MnHgF2 (C2/m), +3% biaxial strain in the (001) plane, other dimensions held / DFT (PBEsol) (remark: doubtful) / energy relative to the unstrained cell 9.318 meV/atom
CeCuHf2N4 (Cmcm) / HSE06 hybrid DFT / density of states within about 0.4 eV of the Fermi level 0.102 states/eV per atom / spin polarisation near the Fermi level 51.35 % / largest spin moment on one atom 0.747 μB
AlCr2N (P63/mmc, #194) / HSE06 hybrid DFT (remark: doubtful) / volume 12 Å³ per atom
C2H5N3O3 (Cc) / r2SCAN+D3(BJ) / electron effective mass 2.24 electron masses
GeS2Sr (P4/mmm, #123) / GAM / volume 25 Å³ per atom
AgBiCa2Te4 (P2/m, #10) / optPBE-vdW / calculated smallest direct gap 0.494 eV
lonsdaleite (carbon) / DFT (PBEsol) (remark: without LO-TO splitting) / highest zone-center phonon 1310 cm⁻¹; vs experimental value: C (diamond, Fd-3m): highest zone-centre phonon 1332 cm⁻¹ (single crystal, T2g, Raman)
B3Cr2 (Cmcm, #63) / WC / density of states within about 0.2 eV of the Fermi level 0.638 states/eV per atom
chalcopyrite cadmium germanium arsenide (I-42d, #122), -3.6% biaxial strain in the (100) plane, other dimensions held / r2SCAN meta-GGA (remark: doubtful) / energy relative to the unstrained cell 30.97 meV/atom
FeS6V2 (C2/m, #12), +2% uniaxial strain along [010] / r2SCAN+D3(BJ) / volume 17 Å³ per atom
TiCoCu4 (F-43m) / MACE-MPA-0 (machine-learned potential) / formation energy 0.0 eV per atom
Nb3Ni5Ti2 (P4/mmm, #123) / r2SCAN meta-GGA / volume 14 Å³ per atom